First-principles data

Compound, Functional, Remark, "Calculated Eg,ins [eV]"
a-Be0.5Si0.5O1.09N0.27/Ge interface, dielectric-dependent PBE0, a learned potential made the glass; this method failed its lab check, 7.398